CsBiF4 in R-3m
functional: LDA
mean electron mass: 1.18 m_e